bare Cu(111) slab, reaction Ru(chd)(CO)3 → RuC8H7O2* + H* + CO* (in which further bonds part too; Ru(chd)(CO)3 = tricarbonyl(1,3-cyclohexadiene)ruthenium), 0.88 nm² slab cell, gas phase at 10 Pa / transition-state theory on optB88-vdW//r²SCAN+rVV10 (remark: r2SCAN+rVV10 missed its lab check on sticking probabilities; a lower, reacted state exists) / log10 of the forward rate constant from the adsorbed state (s⁻¹) at 250 °C: 1.6
β-Si3N4(0001) slab with coverages of 6.0 nm⁻² for Si-H and 6.0 nm⁻² for NH, reaction Si-H* + MoCl5 → Si-MoCl4* + HCl, 1.50 nm² slab cell, gas phase at 10 Pa / transition-state theory on rev-vdW-DF2//r²SCAN+rVV10 (remark: this method missed its lab check on sticking probabilities; an approximate top, which may be no true saddle; includes a rearrangement of the surface; the adsorbed molecule has a nearly broken bond) / log10 of the forward rate constant from the adsorbed state (s⁻¹) at 250 °C: 4.8